First-principles data

formula & symmetry & system & functional & remark & E$_{vac}$ − E$_{CBM}$ [eV] & experimental value \\
\hline
(110)-oriented SnSiGe$_2$ surface & I$\bar{4}$2d, #122 & 10.3 Å film, hydrogen-capped & HSE06@PBE & - & 3.27 & - \\
(100)-oriented SnSi$_2$ surface & I$\bar{4}$m2, #119 & 4.1 Å film, hydrogen-capped & DFT (PBE) & - & 3.53 & - \\
stishovite (SiO2) & P42/mnm & (100) surface, 6.4 Å film & r²SCAN+D3(BJ) & - & 3.88 & SiO2 (amorphous): electron affinity 0.9 eV (300 K, approximate) \\
diamond cubic Si & Fd-3m & (001) surface, 4.1 Å film, hydrogen-capped & DFT (PBE) & - & 3.23 & - \\
PtSnSe$_4$ & C2/c, #15 & two-dimensional crystal, 1 layer & PBE+D3(BJ) & - & 4.47 & - \\
yttrium(III) fluoride (YF$_3$) & P$\bar{3}$m1, #164 & (10$\bar{1}$0) facet, 17.0 Å film & DFT (PBEsol) & - & 1.77 & - \\
Al$_3$BN$_4$ & - & two-dimensional crystal & LAK & - & 2.26 & - \\
(010)-oriented AlBN$_2$ surface & Pmc2$_1$, #26 & 10.0 Å film & DFT (PBEsol) & - & 3.22 & - \\
nickel tungsten oxide (NiWO$_4$) & P2/c, #13 & (001) facet, 7.4 Å film & DFT (PBE) & - & 6.73 & - \\
(010)-oriented orthorhombic calcium dichloride surface & Pnnm, #58 & 16.2 Å film & DFT (PBE) & - & 2.61 & - \\
(110)-oriented zinc-blende SiGe surface & F$\bar{4}$3m, #216 & 7.9 Å film, hydrogen-capped & DFT (r2SCAN) & - & 3.25 & - \\
Hf$_3$SSe$_5$ & R3, #146 & two-dimensional crystal, 1 layer & optB88-vdW & - & 5.21 & - \\
wurtzite AlSb & P63mc & (11-20) surface, 6.5 Å film & RPBE & - & 4.40 & AlSb (zincblende, F-43m): electron affinity 3.65 eV \\
Al2PAs & P3m1 & (11-20) surface, 7.9 Å film & HSEsol & - & 3.69 & - \\
BiSbTe$_3$ & P2$_1$/m, #11 & two-dimensional crystal, 2 layers & PBE+D4 & - & 4.34 & - \\
In$_2$TeS & - & two-dimensional crystal & DFT (r2SCAN) & - & 3.64 & - \\
Bi$_5$SbSeTe$_8$ & - & neutral Se on the Te site (site 3 of 8) in a sheet, 30-atom cell & HSEsol & - & 4.50 & - \\
(010)-oriented Hf$_3$ZrO$_8$ surface & Cmmm, #65 & 10.4 Å film & DFT-LDA & - & 4.71 & - \\
(100)-oriented BiBaO$_2$Br surface & I4mm, #107 & 4.1 Å film & DFT (PBE) & - & 2.72 & - \\
MoSeTe & Pmn2$_1$, #31 & two-dimensional crystal, 1 layer & rVV10 & doubtful & 4.94 & - \\
SiH & P$\bar{3}$m1, #164 & two-dimensional crystal, 2 layers & PBE0@PBE & - & 2.34 & - \\
SiGeN2O & P21 & (100) surface, 9.7 Å film & HSE06@PBE & - & 3.60 & - \\
Bi$_3$SbTe$_6$ & Cm, #8 & two-dimensional crystal, 1 layer & PBE+D3(BJ) & - & 4.24 & - \\
(11$\bar{2}$0)-oriented Si$_3$GeSn$_2$ surface & P3m1, #156 & 6.3 Å film, hydrogen-capped & DFT (PBE) & - & 3.33 & - \\